With GGA-PBEsol, we obtain for a (11-20) slab of intermetallic Y4CuZn2Ga (space group No. 166) (7.4 Å thick) a WF of 3.63 eV.

With r²SCAN, we obtain for a neutral Tl vacancy (site 2 of 2) in RbTlBr3 (space group R-3) (40-atom cell, from the pure elements) an E_form of 2.15 eV.

Calculations on a Se-for-C substitution (Se_C) (site 4 of 4) in 8H-carborundum (Se doping level: 12.5%) with TM (remark: doubtful) yield a total spin magnetic moment of the cell of 0.169 μ_B and a maximum site-projected spin moment of 0.071 μ_B.

With GGA-PBEsol, we obtain for Cd2ZnNAs (space group No. 11) an E_form of 0.23 eV per atom.

Calculations on intermetallic In5Bi (space group No. 155) with GGA-PBEsol yield a lowest zone-center optical phonon frequency (negative if imaginary) of 17.43 cm⁻¹.

With r²SCAN, we obtain for a (010) slab of yttrium aluminum nitride (YAlN2) (space group No. 33) (14.0 Å thick) a theoretical band-gap energy of 2.52 eV.

In the lab, undoped ZnSiP2 (chalcopyrite, I-42d) shows a band gap of 2.07 eV (298 K, pseudodirect, possibly indirect). With evGW@r2SCAN, we obtain for a Sn-for-Si substitution (Sn_Si) in chalcopyrite-type zinc silicon diphosphide (Sn doping level: 10%) a theoretical widest DOS gap near the Fermi level EF of 2.080 eV and a theoretical energy gap between occupied and unoccupied states of 2.080 eV.

With r²SCAN, we obtain for a (110) slab of intermetallic Pt2Cu3 (space group No. 84) (8.2 Å thick) a WF of 4.80 eV.

With GGA-PBEsol, we obtain for intermetallic Y2RuFe3 (space group No. 194) (remark: without LO-TO splitting) a highest phonon wavenumber at q = 0 (without LO–TO splitting) of 246 cm⁻¹.

Calculations on a Pb-for-Ta substitution (Pb_Ta) (next to 5 As, 3 P and 3 Ta) in Ta3MoAs4P4 (space group No. 8) (1 out of 9) with v2-sregTM yield a N(E) within ~0.4 eV of EF of 0.353 states/eV per atom.

Calculations on a Fe-for-Ir substitution (Fe_Ir) in D019 WIr3 (space group No. 194) (1 out of 18) with optB86b-vdW yield a N(E) within ~0.4 eV of EF of 0.583 states/eV per atom, a spin polarisation of the electronic states near the Fermi level of 3.20 %, a total spin magnetic moment of the cell of 0.742 μ_B and a maximum site-projected spin moment of 0.988 μ_B.

Calculations on HCuTlSO5 (space group P21/m) with GW (G0W0 from r2SCAN) yield a theoretical energy gap between occupied and unoccupied states of 4.454 eV.

Calculations on Pb5GeSe6 (space group No. 189) with optPBE-vdW (remark: doubtful: it includes the strain energy of another functional's geometry) yield a ΔE_mix vs. P63/mmc PbSe and P63/mmc GeSe of 11.89 meV atom⁻¹.

With DFT-LDA, we obtain for a Pb-for-Ag substitution (Pb_Ag) in AgTl2AsSe4 (space group No. 1) (1 out of 4) a theoretical widest DOS gap near the Fermi level EF of 0.585 eV and a theoretical energy gap between occupied and unoccupied states of 0.000 eV.

With GGA-PBEsol, we obtain for magnesium lutetium scandium boride (MgLuScB6) (space group No. 187) an incompressibility of 179 GPa.

With DD-RSH-CAM, we obtain for NaCuClI (space group No. 156) a theoretical widest DOS gap near the Fermi level EF of 4.816 eV and a theoretical energy gap between occupied and unoccupied states of 4.816 eV.

Calculations on ZnHg3SSeTe2 (space group No. 42) with r²SCAN yield an average distance from Hg to its 4 nearest neighbors of 2.745 Å.

Calculations on a Se-for-S substitution (Se_S) (site 1 of 2) in Sc6Ge2PS3 (space group No. 2) (1 out of 9) with GAM yield a N(E) within ~0.4 eV of EF of 0.291 states/eV per atom.

With HSE, we obtain for an As-for-N substitution (As_N) in RuCd2C6N6 (space group No. 162) (1 out of 18) a substitution energy of 3.32 eV.

Calculations on Ag4Pd2InSb (space group Immm) with GGA-PBEsol yield an average volume per atom of 17.5 Å³ per atom.

With optPBE-vdW, we obtain for MgCd2Hg2O5 (space group C2/m) an E_form of -1.13 eV per atom.

Calculations on a P-for-O substitution (P_O) (1-fold site) in rubidium indium tungsten oxide (RbInW2O8) (space group No. 164) (P doping level: 12.5%) with DFT-LDA yield a total spin magnetic moment of the cell of 1 μ_B and a maximum site-projected spin moment of 0.268 μ_B.

Calculations on iron indium gallium selenide (Fe2InGa3Se8) (space group No. 5) with r²SCAN (remark: doubtful: it includes the strain energy of another functional's geometry) yield a ΔE_mix vs. I-42m FeIn2Se4 and I-42m FeGa2Se4 of 4.062 meV atom⁻¹.

With MS-PBEl, we obtain for a Pd-for-Co substitution (Pd_Co) (site 1 of 2) in intermetallic Fe13Co2Ni (space group No. 123) (1 out of 4) a N(E) within ~0.4 eV of EF of 0.603 states/eV per atom, a spin polarisation of the electronic states near the Fermi level of -31.98 %, a total spin magnetic moment of the cell of 76.42 μ_B and a maximum site-projected spin moment of 2.784 μ_B.